Simulation summary

Within r²SCAN ΔSCF on r²SCAN+rVV10 geometries, a surface Ni atom (bonded to H and 4 Si, and to Si of the adsorbate; 0.2 Å above the adsorbate-free surface's top heavy atom) beside intact adsorbed SiH4 on clean NiSi(010) (Pnma setting, b the shortest axis) (areal coverage of 0.89 per square nanometer) (remark: its lab check passed, but had no case like this; the thin slab distorts; the surface is metastable, as it has a lower form; its calibration, in a metal, may not carry over; at best metastable, as a reacted form is lower) is found to have a core-level Ni 2p3/2 binding energy (from the Fermi level, calibrated to one measured line) of 853.41 eV.